Relaxed structures from a DFT study of Al(CH3CH(CH2)CH3)F adsorbed on Al-terminated Ni2Al3(10-11)

They can include metastable forms and reference structures, such as a clean host or a free molecule. Learned potentials proposed many of the starting structures, and made any amorphous part.

A slab (Al61C4FH9Ni30), relaxed in rev-vdW-DF2 with the first 50 atoms held:
105
Lattice="11.7163 0 0 -5.5533 10.3166 0 0 0 27.5" pbc="T T F"
Al 5.361 1.13 6
Al 1.908 3.193 6
Al -1.546 5.256 6
Al 6.716 7.32 6
Al 3.262 9.383 6
Al 2.685 0.572 6.108
Al 8.154 1.882 6.054
Al -0.769 2.635 6.108
Al 4.7 3.946 6.054
Al 7.493 4.698 6.108
Al 1.246 6.009 6.054
Al 4.039 6.762 6.108
Al -2.208 8.072 6.054
Al 0.585 8.825 6.108
Al 6.055 10.136 6.054
Ni 9.837 0.777 7.418
Ni 6.383 2.841 7.418
Ni 2.929 4.904 7.418
Ni -0.524 6.967 7.418
Ni -3.978 9.031 7.418
Ni 7.162 0.221 7.528
Ni 3.708 2.284 7.528
Ni 0.254 4.348 7.528
Ni -3.2 6.411 7.528
Ni 5.063 8.474 7.528
Al 2.598 0.427 8.839
Al -0.856 2.49 8.839
Al 7.407 4.553 8.839
Al 3.953 6.617 8.839
Al 0.499 8.68 8.839
Al 5.391 1.179 8.892
Al 8.184 1.932 8.946
Al 1.937 3.243 8.892
Al 4.73 3.995 8.946
Al -1.517 5.306 8.892
Al 1.276 6.059 8.946
Al 6.746 7.369 8.892
Al -2.178 8.122 8.946
Al 3.292 9.433 8.892
Al 6.085 10.185 8.946
Ni 7.074 0.074 10.257
Ni 3.62 2.138 10.257
Ni 0.166 4.201 10.257
Ni -3.287 6.264 10.257
Ni 4.975 8.328 10.257
Ni 0.945 1.582 10.366
Ni 9.207 3.645 10.366
Ni 5.753 5.708 10.366
Ni 2.299 7.771 10.366
Ni -1.155 9.835 10.366
Al 8.103 1.792 11.636
Al 4.635 3.868 11.64
Al -2.244 7.976 11.641
Al 6 10.048 11.636
Al 2.61 0.441 11.7
Al -0.836 2.523 11.72
Al 7.415 4.57 11.7
Al 1.188 5.911 11.673
Al 3.964 6.631 11.707
Al 0.506 8.696 11.708
Al 5.411 1.223 11.765
Al 1.957 3.273 11.808
Al -1.499 5.336 11.812
Al 6.774 7.408 11.765
Al 3.312 9.467 11.772
Ni 0.83 1.391 13.158
Ni 9.096 3.453 13.16
Ni 5.663 5.523 13.182
Ni 2.204 7.611 13.181
Ni -1.274 9.667 13.182
Ni 9.875 0.84 13.258
Ni 6.419 2.929 13.262
Ni 2.963 5.006 13.274
Ni -0.449 7.043 13.277
Ni -3.917 9.103 13.262
Al 7.979 1.614 14.411
Al 4.519 3.694 14.412
Al -2.343 7.793 14.413
Al 5.902 9.854 14.411
Al 2.701 0.647 14.454
Al 5.324 1.128 14.462
Al -0.78 2.616 14.486
Al 1.859 3.176 14.544
Al 7.552 4.747 14.455
Al 4.103 6.826 14.458
Al 6.733 7.285 14.462
Al 0.612 8.911 14.459
Al 3.25 9.363 14.487
Al -1.54 5.204 14.558
Al 1.204 5.934 14.581
F 1.125 5.803 16.427
Al 0.157 4.17 16.459
H 0.102 1.227 17.138
H 9.513 2.43 17.197
C 0.083 1.223 18.245
C 9.565 2.391 18.302
C -0.014 3.759 18.395
H 11.339 0.276 18.568
H 1.129 1.234 18.588
H 9.062 1.466 18.625
H 8.992 3.249 18.687
C -0.695 2.432 18.772
H 1.011 3.79 18.809
H -0.554 4.606 18.855
H -0.706 2.355 19.877

A slab (Al61C4FH9Ni30), relaxed in rev-vdW-DF2 with the first 50 atoms held:
105
Lattice="11.7163 0 0 -5.5533 10.3166 0 0 0 27.5" pbc="T T F"
Al 5.361 1.13 6
Al 1.908 3.193 6
Al -1.546 5.256 6
Al 6.716 7.32 6
Al 3.262 9.383 6
Al 2.685 0.572 6.108
Al 8.154 1.882 6.054
Al -0.769 2.635 6.108
Al 4.7 3.946 6.054
Al 7.493 4.698 6.108
Al 1.246 6.009 6.054
Al 4.039 6.762 6.108
Al -2.208 8.072 6.054
Al 0.585 8.825 6.108
Al 6.055 10.136 6.054
Ni 9.837 0.777 7.418
Ni 6.383 2.841 7.418
Ni 2.929 4.904 7.418
Ni -0.524 6.967 7.418
Ni -3.978 9.031 7.418
Ni 7.162 0.221 7.528
Ni 3.708 2.284 7.528
Ni 0.254 4.348 7.528
Ni -3.2 6.411 7.528
Ni 5.063 8.474 7.528
Al 2.598 0.427 8.839
Al -0.856 2.49 8.839
Al 7.407 4.553 8.839
Al 3.953 6.617 8.839
Al 0.499 8.68 8.839
Al 5.391 1.179 8.892
Al 8.184 1.932 8.946
Al 1.937 3.243 8.892
Al 4.73 3.995 8.946
Al -1.517 5.306 8.892
Al 1.276 6.059 8.946
Al 6.746 7.369 8.892
Al -2.178 8.122 8.946
Al 3.292 9.433 8.892
Al 6.085 10.185 8.946
Ni 7.074 0.074 10.257
Ni 3.62 2.138 10.257
Ni 0.166 4.201 10.257
Ni -3.287 6.264 10.257
Ni 4.975 8.328 10.257
Ni 0.945 1.582 10.366
Ni 9.207 3.645 10.366
Ni 5.753 5.708 10.366
Ni 2.299 7.771 10.366
Ni -1.155 9.835 10.366
Al 8.103 1.792 11.636
Al 4.634 3.868 11.64
Al -2.245 7.977 11.64
Al 6 10.048 11.636
Al 2.609 0.441 11.7
Al -0.836 2.523 11.72
Al 7.414 4.57 11.7
Al 1.188 5.911 11.673
Al 3.963 6.631 11.708
Al 0.506 8.696 11.708
Al 5.411 1.223 11.765
Al 1.956 3.273 11.811
Al -1.499 5.337 11.81
Al 6.774 7.408 11.765
Al 3.312 9.466 11.772
Ni 0.829 1.392 13.159
Ni 9.094 3.453 13.159
Ni 5.662 5.523 13.182
Ni 2.203 7.611 13.182
Ni -1.275 9.667 13.182
Ni 9.875 0.84 13.258
Ni 6.418 2.929 13.262
Ni 2.961 5.005 13.277
Ni -0.45 7.044 13.276
Ni -3.917 9.103 13.262
Al 7.979 1.614 14.411
Al 4.518 3.694 14.412
Al -2.343 7.793 14.412
Al 5.902 9.854 14.411
Al 2.7 0.646 14.455
Al 5.323 1.128 14.462
Al -0.781 2.616 14.485
Al 7.551 4.747 14.455
Al 4.102 6.826 14.459
Al 6.733 7.285 14.462
Al 0.612 8.911 14.459
Al 3.25 9.363 14.488
Al 1.859 3.174 14.553
Al -1.541 5.205 14.55
Al 1.201 5.934 14.582
F 1.121 5.801 16.428
Al 0.146 4.172 16.46
H -0.122 1.244 17.173
H 9.374 2.596 17.159
C -0.167 1.258 18.279
C 9.397 2.57 18.265
C -0.097 3.796 18.395
H 11.02 0.348 18.602
H 0.869 1.206 18.649
H 8.827 1.684 18.589
H 8.872 3.468 18.624
C -0.875 2.523 18.771
H 0.914 3.766 18.841
H -0.593 4.684 18.828
H -0.919 2.463 19.877

A slab (Al61C4FH9Ni30), relaxed in rev-vdW-DF2 with the first 50 atoms held:
105
Lattice="11.7163 0 0 -5.5533 10.3166 0 0 0 27.5" pbc="T T F"
Al 5.361 1.13 6
Al 1.908 3.193 6
Al -1.546 5.256 6
Al 6.716 7.32 6
Al 3.262 9.383 6
Al 2.685 0.572 6.107
Al 8.154 1.882 6.054
Al -0.769 2.635 6.107
Al 4.7 3.946 6.054
Al 7.493 4.698 6.107
Al 1.246 6.009 6.054
Al 4.039 6.762 6.107
Al -2.208 8.072 6.054
Al 0.585 8.825 6.107
Al 6.055 10.136 6.054
Ni 9.837 0.777 7.418
Ni 6.383 2.841 7.418
Ni 2.929 4.904 7.418
Ni -0.524 6.967 7.418
Ni -3.978 9.031 7.418
Ni 7.162 0.221 7.528
Ni 3.708 2.284 7.528
Ni 0.254 4.348 7.528
Ni -3.2 6.411 7.528
Ni 5.063 8.474 7.528
Al 2.598 0.427 8.839
Al -0.856 2.49 8.839
Al 7.407 4.553 8.839
Al 3.953 6.617 8.839
Al 0.499 8.68 8.839
Al 5.391 1.179 8.892
Al 8.184 1.932 8.946
Al 1.937 3.243 8.892
Al 4.73 3.995 8.946
Al -1.517 5.306 8.892
Al 1.276 6.059 8.946
Al 6.746 7.369 8.892
Al -2.178 8.122 8.946
Al 3.292 9.433 8.892
Al 6.085 10.185 8.946
Ni 7.074 0.074 10.257
Ni 3.62 2.138 10.257
Ni 0.166 4.201 10.257
Ni -3.287 6.264 10.257
Ni 4.975 8.328 10.257
Ni 0.945 1.582 10.366
Ni 9.207 3.645 10.366
Ni 5.753 5.708 10.366
Ni 2.299 7.771 10.366
Ni -1.155 9.835 10.366
Al 4.663 3.851 11.641
Al 1.191 5.922 11.635
Al -2.258 7.983 11.638
Al 5.991 10.057 11.64
Al 2.605 0.442 11.7
Al 8.094 1.785 11.673
Al -0.845 2.504 11.707
Al 7.414 4.57 11.707
Al 3.962 6.63 11.697
Al 0.523 8.72 11.731
Al 5.407 1.211 11.813
Al 1.966 3.282 11.765
Al -1.497 5.34 11.769
Al 6.766 7.413 11.768
Al 3.314 9.463 11.8
Ni 0.852 1.395 13.184
Ni 9.11 3.483 13.18
Ni 5.634 5.542 13.18
Ni 2.181 7.58 13.16
Ni -1.264 9.646 13.161
Ni 9.869 0.88 13.271
Ni 6.457 2.917 13.276
Ni 2.991 4.979 13.262
Ni -0.488 7.028 13.256
Ni -3.944 9.119 13.265
Al 4.565 3.669 14.412
Al 1.093 5.727 14.412
Al 4.061 6.849 14.446
Al -2.377 7.81 14.416
Al 5.861 9.873 14.408
Al 2.743 0.623 14.452
Al -0.707 2.699 14.458
Al 1.924 3.16 14.461
Al 7.517 4.78 14.459
Al -1.561 5.236 14.483
Al 6.685 7.314 14.468
Al 0.561 8.79 14.515
Al 3.19 9.377 14.522
Al 5.367 1.079 14.563
Al 8.109 1.807 14.58
F 8.047 1.678 16.421
Al 7.034 0.065 16.466
H 2.14 7.507 17.216
H 3.953 9.27 17.72
C 1.909 7.476 18.297
H 0.848 7.199 18.407
C 1.289 9.939 18.393
H 0.232 9.669 18.563
H 2.519 6.675 18.744
C 3.684 9.195 18.789
H 7.013 0.565 18.947
C 2.206 8.832 18.945
H 4.337 8.431 19.24
H 3.912 10.163 19.262
H 2 8.73 20.029

A slab (Al61C4FH9Ni30), relaxed in rev-vdW-DF2 with the first 50 atoms held:
105
Lattice="11.7163 0 0 -5.5533 10.3166 0 0 0 27.5" pbc="T T F"
Al 5.361 1.13 6
Al 1.908 3.193 6
Al -1.546 5.256 6
Al 6.716 7.32 6
Al 3.262 9.383 6
Al 2.685 0.572 6.107
Al 8.154 1.882 6.054
Al -0.769 2.635 6.107
Al 4.7 3.946 6.054
Al 7.493 4.698 6.107
Al 1.246 6.009 6.054
Al 4.039 6.762 6.107
Al -2.208 8.072 6.054
Al 0.585 8.825 6.107
Al 6.055 10.136 6.054
Ni 9.837 0.777 7.418
Ni 6.383 2.841 7.418
Ni 2.929 4.904 7.418
Ni -0.524 6.967 7.418
Ni -3.978 9.031 7.418
Ni 7.162 0.221 7.528
Ni 3.708 2.284 7.528
Ni 0.254 4.348 7.528
Ni -3.2 6.411 7.528
Ni 5.063 8.474 7.528
Al 2.598 0.427 8.839
Al -0.856 2.49 8.839
Al 7.407 4.553 8.839
Al 3.953 6.617 8.839
Al 0.499 8.68 8.839
Al 5.391 1.179 8.892
Al 8.184 1.932 8.946
Al 1.937 3.243 8.892
Al 4.73 3.995 8.946
Al -1.517 5.306 8.892
Al 1.276 6.059 8.946
Al 6.746 7.369 8.892
Al -2.178 8.122 8.946
Al 3.292 9.433 8.892
Al 6.085 10.185 8.946
Ni 7.074 0.074 10.257
Ni 3.62 2.138 10.257
Ni 0.166 4.201 10.257
Ni -3.287 6.264 10.257
Ni 4.975 8.328 10.257
Ni 0.945 1.582 10.366
Ni 9.207 3.645 10.366
Ni 5.753 5.708 10.366
Ni 2.299 7.771 10.366
Ni -1.155 9.835 10.366
Al 8.103 1.793 11.636
Al 4.635 3.868 11.641
Al -2.244 7.977 11.64
Al 5.998 10.047 11.636
Al 2.609 0.439 11.697
Al -0.835 2.525 11.723
Al 7.414 4.569 11.701
Al 1.186 5.912 11.674
Al 3.964 6.632 11.708
Al 0.506 8.696 11.708
Al 5.411 1.223 11.766
Al 1.958 3.274 11.804
Al -1.5 5.337 11.813
Al 6.775 7.408 11.765
Al 3.311 9.466 11.771
Ni 0.831 1.392 13.149
Ni 9.097 3.452 13.164
Ni 5.66 5.523 13.183
Ni 2.203 7.611 13.182
Ni -1.275 9.669 13.182
Ni 9.873 0.839 13.255
Ni 6.417 2.929 13.265
Ni 2.959 5.006 13.277
Ni -0.451 7.045 13.276
Ni -3.918 9.106 13.261
Al 2.701 0.655 14.449
Al 7.979 1.613 14.411
Al 4.511 3.688 14.412
Al -2.346 7.795 14.41
Al 5.905 9.863 14.415
Al 5.325 1.126 14.464
Al -0.779 2.603 14.493
Al 1.843 3.182 14.54
Al 7.549 4.751 14.454
Al 4.1 6.824 14.46
Al 6.729 7.29 14.461
Al 0.612 8.911 14.459
Al 3.253 9.361 14.486
Al -1.545 5.207 14.556
Al 1.201 5.938 14.584
F 1.123 5.802 16.437
Al 0.109 4.206 16.454
H 9.205 2.912 17.145
H -0.456 1.556 17.659
C 9.369 2.451 18.136
H 8.824 1.494 18.162
C -0.086 3.585 18.322
C -0.856 2.255 18.425
H 0.934 3.467 18.731
H 8.915 3.122 18.885
H -0.58 4.355 18.943
H 10.526 0.627 19.849
C -0.66 1.59 19.791
H 0.406 1.406 19.993
H -1.046 2.24 20.594
